DFT results

MoO3, sheet, +1.2% biaxial strain in its plane; DFT (PBEsol); VBM depth below vacuum: 8.54 eV
zinc(II) chloride, two-dimensional structure; WC; VBM depth below vacuum: 7.65 eV